First-principles data

Calculations on an N atom (in N2O; bonded to N and O) of reacted N2O (turned into CH3N2O (with CH3 from the slab, on Si)) on (101)-oriented α-cristobalite SiO2 with surface concentrations of 2.4 × 10¹⁴ OSi(CH3)3/cm² and 2.4 × 10¹⁴ OH/cm² (surface concentration Γ = 0.61 nm⁻²) with r2SCAN+rVV10 (remark: one of several forms of this termination; other products may be lower) yield a r(N-N) of 1.23 Å, a r(N-O) of 1.39 Å and a height relative to the topmost heavy atom of the surface before adsorption of 0.2 Å.

With ωB97M-V//r2SCAN+rVV10, we obtain for the etch step (*Si)GeF3 + HF(g) + H2O(g) → *SiH + GeF4(g) + H2O(g) (HF breaking the last Ge-Si back bond, with H2O as the proton's relay) on Si(111) terminated with one H per outermost Si atom (1.15 nm² slab cell) (remark: r2SCAN+rVV10 missed its lab check on barriers) an activation barrier relative to the adsorbed state of 2.22 eV, a TS energy relative to separated reactants of 1.31 eV and an activation energy of the reverse reaction, measured from the adsorbed products of 1.65 eV.

Calculations on the breakdown of the cyclopentadienyl complex Al(N(CH3)2)2(Cp) into Al(N(CH3)2)(Cp) and N(CH3)2 (all adsorbed) on the aluminum/nickel-terminated (110) face of NiAl with RPBE//rev-vdW-DF2 (remark: this method puts whole depositions too far uphill) yield a reaction energy at infinite separation of the adsorbed species of -0.02 eV.

With rev-vdW-DF2//r2SCAN+rVV10, we obtain for the reaction O-H* + MoO2Cl2 → O-MoO2Cl* + HCl at a full inhibitor layer of 1-octanethiol (bound by OctSH + OH* → C8H17S* + H2O; 4.5 per nm²) on amorphous Al2O3 with 7.2 OH per nm² (1.11 nm² cell) (remark: not checked against measurements; one patch of a glass that a learned potential made; the separated products may be too high; the slab has a lower form) a ΔE_rxn (separated reactants → separated products) of 0.95 eV.